Calculated properties

amorphous In-Ga-Zn oxide (In:Ga:Zn = 1:3:2), Zn atom (neighbours O at 1.88, 1.95, 1.96 and 2.27 Å; nearest metal Ga at 2.94 Å; 4.4 Å from the defect) at an O vacancy (charge +1; the missing O was bonded to 3 Ga; nearest metals Ga at 1.7 Å, Ga at 1.9 Å, Ga at 2.2 Å, Ga at 3.4 Å and Ga at 3.5 Å) | LAK on r2SCAN geometries (remark: a learned potential made the glass; this form is never the stable one in HSE06) | site-projected s spin magnetisation (PAW sphere): 0.001 electrons | spin-up minus spin-down p occupancy of the atom's PAW sphere: 0.001 electrons | spin-up minus spin-down d occupation in the atom's PAW sphere: 0.002 electrons
indium zinc oxide (amorphous, 1 In per 1 Zn), O atom (neighbours Zn at 1.96 Å (which has 4 O), Zn at 2.09 Å (4 O), In at 2.20 Å (6 O), In at 2.40 Å (6 O); H at 2.23 Å; 2.23 Å from the defect) at interstitial H (charge 0; as H on metal; nearest metals Zn at 1.7 Å, Zn at 1.9 Å, Zn at 2.5 Å, Zn at 3.1 Å and Zn at 3.1 Å) | LAK on r2SCAN geometries (remark: a learned potential made the glass; the structure isn't a minimum in HSE06; this form is never the stable one in HSE06) | site-projected s spin magnetisation (PAW sphere): 0.007 electrons | spin-up minus spin-down p occupancy of the atom's PAW sphere: 0.120 electrons